* CH3CH2OH adsorbed on Ir(111) precovered with 2.5 Me-amd per nm², 1.61 nm² cell, Me-amd: N,N'-dimethylacetamidinate: RPBE//rev-vdW-DF2 (remark: the same calculation in rev-vdW-DF2 missed its lab check on clean surfaces; the clean surface's cell may differ in width; it binds differently on the clean surface) shift in adsorption energy vs. the clean surface (positive if weaker) 0.05 eV
* HCO adsorbed on the Ru(10-15) surface with 1.8 preadsorbed EtCp ligands per nm², supercell area of 1.69 nm²: r2SCAN+rVV10//rev-vdW-DF2 (remark: the same calculation in rev-vdW-DF2 missed its lab check on clean surfaces; the clean surface's cell may differ in width) shift in adsorption energy vs. the clean surface (positive if weaker) 0.23 eV
* RhCl(PF3)2 on Si-precovered Rh(211) (4.5 Si/nm²), supercell area of 1.78 nm²: RPBE//rev-vdW-DF2 (remark: the same calculation in rev-vdW-DF2 missed its lab check on clean surfaces; a bond is so stretched that an adsorbate may be little more than its pieces; it may split as it lands; an adsorbed state may be short-lived) shift in adsorption energy vs. the clean surface (positive if weaker) -0.28 eV
* Mo(PhMe) adsorbed on Mo(110) precovered with 9.1 O per nm², 1.75 nm² cell: optB88-vdW//rev-vdW-DF2 (remark: the same calculation in rev-vdW-DF2 missed its lab check on clean surfaces; an adsorbate's ring lies on the surface, and has nearly left its metal; the clean surface was searched harder than the layer; the clean surface's cell may differ in width; it binds differently on the clean surface) shift in adsorption energy vs. the clean surface (positive if weaker) 0.41 eV